We ran r2SCAN on PdZnIn (I4/mmm) (remark: metallic, and in good metals electrons carry most of the heat) and found that its Pugh ratio (K/G) is 3.68, its longitudinal speed of sound is 3.84 km/s, its transverse wave speed c_T is 1.72 km/s, its average sound velocity is 1.94 km/s, its Θ_D is 222 K and its κ_min is 0.60 W/m-K.

When La6Zn5In (Cmmm) is calculated with r2SCAN, the DOS at the Fermi level is 1.11 per eV per atom.

When C15H11N3O4S (P21) is calculated with r2SCAN+rVV10, the effective mass of electrons at an angle of 5° to [10−1] is 1.7 m_0 and the effective mass of electrons at an angle of 24° to [101] is 3.2 m_0.

When CdZnTe2 (Cm) is calculated with r2SCAN+rVV10, the avg. Bader vol. (Cd) is 24.1 Å3, the avg. Bader vol. (Zn) is 17.1 Å3 and the avg. Bader vol. (Te) is 41.7 Å3.

We ran r2SCAN+rVV10 on K(H2SeO3)(HSeO3) (P21/c) and found that its electron effective mass m* along a direction tilted 12° from the reciprocal axis a* is 1.7 m_0, its electron mass 12° off the c-axis is 3.3 m_0 and its electron effective mass along [010] is 6.2 m_0.

When LaMgB5O10 (P21/c) is calculated with r2SCAN, the elastic tensor component C46 is 1.1 GPa.

When EuIrIn4 (Cmcm) is calculated with r2SCAN, the DOS at the Fermi level is 0.50 per eV per atom.

When LiSr2Ge3 (Fddd) is calculated with r2SCAN, the Drude plasma energy ħΩ_p is 0.81 eV, the Fermi velocity v_F (rms) is 2.15 ×10⁵ m/s, the ρλ is 170 ×10⁻¹⁶ Ω m², the ω_p,min is 0.64 eV, the plasma frequency along the direction where it is highest is 1.03 eV and the product of bulk resistivity and mean free path (ρ_0λ) along the optimal axis is 112 ×10⁻¹⁶ Ω m².

We ran r2SCAN on SrHoCuS3 (Cmcm) and found that its density of states effective mass for electrons is 0.68 m_0, its effective density of states in the conduction band at room temperature is 1.4e+19 cm^-3, its energy separation between the two lowest conduction bands is 0.47 eV, its effective hole mass is 1.1 m_0, its density-of-states mass m_d* for holes is 1.2 m_0 and its effective density of states for holes at room temperature is 3.4e+19 cm^-3.

When YZr2As3 (Immm) is calculated with r2SCAN, the elastic tensor component C11 is 191 GPa, the elastic tensor component C12 is 32.0 GPa, the elastic tensor component C13 is 108 GPa, the elastic tensor component C22 is 262 GPa, the elastic tensor component C23 is 31.5 GPa and the elastic tensor component C33 is 193 GPa.

When BaMg4Pd (Pmma) is calculated with r2SCAN (remark: metallic, and in good metals electrons carry most of the heat), the Pugh ratio (K/G) is 1.94, the longitudinal speed of sound is 3.90 km/s, the transverse wave speed c_T is 2.15 km/s, the average sound velocity is 2.40 km/s, the Θ_D is 239 K and the κ_min is 0.51 W/m-K.

When MnInF3 (P-1) is calculated with r2SCAN+U+rVV10, the avg. spin mag. moment per Mn (own + induced) is 5 μ_B.